Si-I, complex formed by In at a substitutional site and a vacancy, charge 0, spin 1/2, about C2h symmetry, nucleus: Si with 4 Si at 2.36 to 2.38 Å, 3.93 Å from the atom with the most spin, mean of 2 alike / hybrid DFT (HSE06) (remark: sensitive to the k-mesh) / integrated spin magnetization in the atom's Voronoi volume 0.014 electrons / atomic s spin population ρ_s (PAW sphere) 0.001 electrons / p-projected spin magnetization within the atom's PAW sphere 0.006 electrons
4H-SiC, Si-site Fe, 4H polytype, charge -1, spin 5/2, on the hexagonal site of Si, about C3v symmetry, nucleus: C with 3 Si at 1.84 to 1.85 Å and 1 Fe at 2.01 Å, 2.01 Å from the atom with the most spin / r2SCAN on HSE06 geometries / integrated spin magnetization in the atom's Voronoi volume 0.154 electrons